First-principles data

Task: estimate the r²SCAN result for CuAu6In3 (R-3, rhombohedral).
Answer: formation energy per atom -0.15 eV/atom

Q: What does vdW-DF-cx give for tetragonal barium molybdate(VI)?
A: The ρ is 4.99 g/cc and the energy relative to competing phases is -80 meV atom⁻¹.
In experiments on BaMoO4 (I41/a), the density is 4.975 g/cm³ (298 K).

Q: What does HSE06 give for CaNbF6 (R-3m)?
A: The calculated E_gap is 2.21 eV.

Task: estimate the HSEsol result for Bi7Al16TaSe32 (I4).
Answer: formation energy per atom -0.82 eV/atom